{"formula": "a-HfO2 with OH coverage of 6.7 nm⁻²", "case": "surface Hf atom (bonded to 6 O and H; 3.3 Å below the adsorbate-free surface's top heavy atom) beside intact adsorbed SiHMe3, coverage 0.84 per nm²", "xc": "HSE06 ΔSCF on r²SCAN+rVV10 geometries", "remark": "its lab check passed, but had no case like this; one small patch, and a learned potential made the glass; less sure for a transition metal in a compound", "Hf 4f7/2 chemical shift referenced to the substrate's own Hf 4f7/2 line [eV]": 0.22}
{"formula": "OH-terminated α-cristobalite SiO2(101) bearing 4.9 single Si–OH groups per square nanometer", "case": "Hf atom (in Br2H2HfN; bonded to N and 2 Br, and to 2 O of the surface) of the adsorbed product of the step O-HfBr3* + NH3 → O-HfBr2(NH2)* + HBr (earlier: HfBr4 binds at O-H and loses Br as HBr), coverage 0.61 per nm²", "xc": "PBEsol ΔSCF on r²SCAN+rVV10 geometries", "remark": "not checked against measurements; the product may have lower forms; less sure for a transition metal in a compound", "shift in Hf 4f7/2 core ionisation energy relative to hafnium attached to 4 Br in HfBr4 gas [eV]": -0.98}
{"formula": "Ru(0001), with a quarter layer of O in hcp hollows (2×2)", "case": "Hf atom (bonded to 4 F, and to O of the surface) of intact adsorbed HfF4, coverage 0.99 per nm²", "xc": "RPBE ΔSCF on r²SCAN+rVV10 geometries", "remark": "not checked against measurements; less sure for a transition metal in a compound", "Hf 4f7/2 binding energy shift relative to Hf bonded to 4 F in gas-phase HfF4, with the work function of the adsorbate-free surface added [eV]": -3.46}
{"formula": "pristine rutile TiO2(110)", "case": "Hf atom (in Cl3Hf; bonded to 3 Cl, and to 3 O of the surface) of the adsorbed product of the step HfCl4 → HfCl3* + Cl*, coverage 0.87 per nm²", "xc": "HSE06 ΔSCF on r²SCAN+rVV10 geometries", "remark": "not checked against measurements; the product may have lower forms; less sure for a transition metal in a compound", "shift in Hf 4f7/2 core ionisation energy relative to hafnium attached to 4 Cl in HfCl4 gas [eV]": -1.65}
{"formula": "β-Si3N4 (0001) with surface densities of 6.0 nm⁻² for NH2 and 6.0 nm⁻² for NH", "case": "Hf atom (in H4HfN2; bonded to 2 N, and to 4 N of the surface) of the adsorbed product of the step N-H* + N-Hf(NH2)3* → (N)2Hf(NH2)2* + NH3 (earlier: HfCl4 binds at N-H and loses Cl as HCl, then NH3 replaces the grafted group's Cl with NH2, releasing HCl (three times)), coverage 0.67 per nm²", "xc": "HSE06 ΔSCF on r²SCAN+rVV10 geometries", "remark": "not checked against measurements; the product may have lower forms; less sure for a transition metal in a compound", "shift in Hf 4f7/2 core ionisation energy relative to hafnium attached to 4 Cl in HfCl4 gas [eV]": -4.92}
{"formula": "clean Mo(110) surface", "case": "Hf atom (in C6H18HfN3; bonded to 3 N, and to 2 Mo of the surface) of the adsorbed product of the step Hf(NMe2)4 → Hf(NMe2)3* + NMe2*, coverage 0.89 per nm²", "xc": "RPBE ΔSCF on r²SCAN+rVV10 geometries", "remark": "not checked against measurements; the product may have lower forms; less sure for a transition metal in a compound", "core-level Hf 4f7/2 binding-energy shift (relative to Hf bonded to 4 N in gaseous Hf(NMe2)4, after adding the adsorbate-free surface's work function) [eV]": -0.70}